Within DFT-r2SCAN, Hf1 N1 in P6₃/mmc is found to have a density of states within about 0.2 eV of the Fermi level of 0.220 states/eV per atom and a mean Fermi velocity of 7.698 10⁵ m/s.

Within DFT-PBE, L21 Ni₂MnSn(110) surface (4.3-Å-thick slab) is found to have a surface energy of 1.24 J/m2.

Within DFT-PBE, the (110) surface of Cs2BrI in P4/mmm (6.2 Å film) is found to have an electron affinity of 1.44 eV.

Within SevenNet-0+D3(BJ) (machine-learned potential), the neutral V_{K} defect in Al1 F6 K2 Na1 in Fm3̄m (40-atom cell, μ_i = μ_i(pure element)) is found to have a formation energy of 5.29 eV.

Within MACE-MPA-0 (machine-learned potential), Al2 Ga1 N4 Sc1 in Cm is found to have an elastic Debye temperature of 772.2 K.

O4 Ru1 Ti1(010) surface in Cmmm (10.0-Å-thick slab) was studied in CHGNet 0.3.0 (machine-learned potential), where its surface energy equals 0.46 J/m2.

Cd3F2Cl4 in I4/mmm was studied in PET-MAD-S 1.6 (machine-learned potential), where its formation energy equals -1.59 eV/atom.

Within DFT-HSE06, the Ga_{Be} defect in Be1 Cd1 Hg1 Se3 in P3m1 (1-in-4 replacement) is found to have a calculated widest gap near the Fermi level of 0.206 eV and a calculated gap between filled and empty levels of 0.000 eV.

Within DFT-r2SCAN, the (11-20) surface of H2Cd2O2BrCl in P3m1 (5.5 Å film) is found to have a calculated band gap of 3.23 eV.

The (010) surface of Na2LiN3O6 in Imm2 (10.3 Å film) was studied in PBE+D4, where its ionization energy equals 5.17 eV.

A neutral Y vacancy in tetragonal YC2 in I4/mmm (24-atom cell, C-rich) was studied in DFT-PBEsol, where its formation energy equals 4.70 eV.

ordered HgS₀.₅Se₀.₅(112̄0) surface in P3m1 (8.7-Å-thick slab) was studied in HSEsol, where its calculated smallest direct gap equals 1.565 eV.